Simulation summary

Q: What does r2SCAN+rVV10 give for a metal-ferroelectric-metal stack of (001)-oriented Pca2_1 Hf0.5Zr0.5O2 and Ir(001) electrodes at zero bias (8 cation planes thick, ordered alloy, fcc Ir strained to fit the film, abrupt single-domain model, polarization counted from cubic fluorite, at the interface that the polarization points toward) (remark: not checked against measurements; the electrode is strained by up to 7.4%; an electrode reconstructed)?
A: The interfacial Hf–Ir contact density (Hf in the film, Ir in the electrode) is 15.1 per nm², the smallest interatomic separation between film-side Hf and electrode-side Ir is 2.92 angstrom and the mean interfacial bond length between film Hf and electrode Ir is 3.03 angstrom.